The (100) surface of BaMg2Si2 (I4/mmm) (6.9 Å film) was studied in HSE06, where its work function Φ equals 3.47 eV. Within PBEsol, the (11$\bar{2}$0) facet of rhombohedral AuIn$_4$Sb (R$\bar{3}$m) (6.9 Å thick layer) is found to have a work function Φ of 4.07 eV. The (1 0 0) facet of tetragonal TaNb$_8$ (I4/mmm) (19.6 Å thick layer) was studied in PBEsol, where its work function Φ equals 3.70 eV. The (0 0 1) facet of monoclinic rhodium diantimonide (RhSb$_2$) (P2$_1$/c) (12.0 Å thick layer) was studied in vdW-DF3-opt2, where its work function Φ equals 4.75 eV. Within HSE06, the (001) surface of TiTa2Ge6 (C222) (6.7 Å film) is found to have a work function Φ of 4.39 eV. The (0 1 0) facet of orthorhombic Sc$_6$Au$_5$Ga (Cmmm) (21.4 Å thick layer) was studied in optB88-vdW, where its work function Φ equals 3.39 eV. The (001) surface of Ca3MgIn (Cmcm) (8.2 Å film) was studied in PBEsol, where its work function Φ equals 3.21 eV. The (100) surface of Fe2ZnAl (I-4m2) (7.2 Å film) was studied in r2SCAN+rVV10, where its work function Φ equals 4.55 eV. Within PBEsol, the (10$\bar{1}$0) facet of trigonal Mn$_2$Ga$_2$Sn (P$\bar{3}$m1) (3.8 Å thick layer) is found to have a work function Φ of 4.26 eV. Within PBEsol, the (11-20) surface of BaCaPt2Ga2 (P-3m1) (4.4 Å film) is found to have a work function Φ of 3.15 eV. Within PBEsol, the (10$\bar{1}$1) facet of rhombohedral Ta$_6$NbCo$_6$ (R$\bar{3}$m) (8.4 Å thick layer) is found to have a work function Φ of 4.37 eV. Within LDA, the (11$\bar{2}$0) facet of rhombohedral YNiCuZn (R3m) (6.2 Å thick layer) is found to have a work function Φ of 4.19 eV. The (0 1 0) facet of monoclinic TiVO$_4$ (P2$_1$/m) (9.2 Å thick layer) was studied in PBEsol, where its work function Φ equals 4.81 eV. Within HSE06, the (1 0 0) facet of tetragonal Sc$_4$RuCo (I422) (9.4 Å thick layer) is found to have a work function Φ of 2.48 eV. Within PBEsol, P substituting for Se (site 1 of 8) in a sheet of HfTa2TiSe8 (1 in 32) is found to have a work function Φ of 5.12 eV. The (11$\bar{2}$0) facet of rhombohedral B$_2$PSb (R3m) (10.4 Å thick layer) was studied in LDA, where its work function Φ equals 4.93 eV. The (0 1 0) facet of orthorhombic Pt$_2$GeBi (Pbcm) (10.9 Å thick layer) was studied in HSE06, where its work function Φ equals 4.35 eV. The (1 0 0) facet of tetragonal UAsTe (P4/nmm) (4.1 Å thick layer) was studied in LDA, where its work function Φ equals 5.07 eV. Within HSE06, the (1 0 0) facet of orthorhombic Ti$_3$In (Pmmn) (11.8 Å thick layer) is found to have a work function Φ of 4.34 eV. A slab model of the (111) surface of Mg$_8$SiSn$_3$ (t ≈ 12 Å, outermost Mg atoms replaced with Hg) was studied in PBEsol, where its work function Φ equals 4.26 eV. The (100) surface of Mg8Bi (I4/mmm) (9.7 Å film) was studied in LDA, where its work function Φ equals 3.65 eV. Within r2SCAN, a neutral Se monovacancy in a sheet of Hf$_5$S$_8$Se$_2$ (30-atom supercell) is found to have a work function Φ of 4.84 eV. Within r2SCAN+SOC, the (1 1 0) facet of tetragonal MgAu$_7$Al$_2$ (I4/mmm) (8.5 Å thick layer) is found to have a work function Φ of 4.66 eV. Within PBEsol, the (11-20) surface of LiYbPb (P-6m2) (7.3 Å film) is found to have a work function Φ of 3.60 eV.